First-principles data

tetragonal Ga₂AlAs₃ (No. 119) / PBEsol+D3 / average volume per atom: 23 A^3/atom
tetragonal ordered Hf₀.₅Zr₀.₅O₂ (No. 115), external pressure of 4 GPa / CHGNet 0.3.0 (machine-learned potential) / average volume per atom: 11 A^3/atom